{"compound": "olivine-type calcium thiosilicate", "method": "r²SCAN", "self-trapping energy of the electron polaron [eV]": 0.03, "electron polaron level depth (E_CBM − ε_pol) [eV]": 0.62}
{"compound": "CaAsS3", "space_group": "P21/c", "method": "r²SCAN+rVV10", "self-trapping energy of the electron polaron [eV]": 0.49, "electron polaron level depth (E_CBM − ε_pol) [eV]": 1.52}
{"compound": "CaNb2O4", "space_group": "Pbcm", "method": "r²SCAN", "remark": "no self-trapped carrier was found", "self-trapping energy of the electron polaron [eV]": 0.00}
{"compound": "Ba4Nb2O9", "space_group": "P321", "method": "r²SCAN", "self-trapping energy of the electron polaron [eV]": 0.57, "electron polaron level depth (E_CBM − ε_pol) [eV]": 1.65, "energy gain from electron self-localization on a metal or metalloid atom [eV]": 0.57}
{"compound": "BiScSe3", "space_group": "Pnma", "method": "r²SCAN+rVV10", "remark": "no self-trapped carrier was found", "self-trapping energy of the electron polaron [eV]": 0.00, "energy gain from electron self-localization on a metal or metalloid atom [eV]": 0.00}
{"compound": "HgMoO4", "space_group": "C2/c", "method": "r²SCAN", "remark": "no self-trapped carrier was found", "self-trapping energy of the electron polaron [eV]": 0.00}
{"compound": "BaMgO2", "space_group": "Cmcm", "method": "r²SCAN", "remark": "no self-trapped carrier was found", "self-trapping energy of the electron polaron [eV]": 0.00, "energy gain from electron self-localization on a metal or metalloid atom [eV]": 0.00}
{"compound": "calcium tungstate", "space_group": "P2/c", "method": "r²SCAN", "self-trapping energy of the electron polaron [eV]": 0.51, "electron polaron level depth (E_CBM − ε_pol) [eV]": 1.29, "E_CBM − E_level for an electron self-trapped on tungsten [eV]": 1.29}
{"compound": "calcium metaniobate", "space_group": "Pbcn", "method": "r²SCAN", "self-trapping energy of the electron polaron [eV]": 0.59, "electron polaron level depth (E_CBM − ε_pol) [eV]": 1.47, "energy gain from electron self-localization on a metal or metalloid atom [eV]": 0.59}
{"compound": "LuYO3", "space_group": "P63cm", "method": "r²SCAN", "self-trapping energy of the electron polaron [eV]": 0.40, "electron polaron level depth (E_CBM − ε_pol) [eV]": 1.50, "E_CBM − E_level for an electron self-trapped on lutetium [eV]": 1.50}